Calculated properties

A neutral N-on-C antisite in Ti2CN in R-3m (28-atom cell) was studied in PBE, where its mean radial displacement of the defect's first coordination shell (positive outward) equals 0.009 Å and its maximum atomic displacement in the host lattice equals 0.013 Å.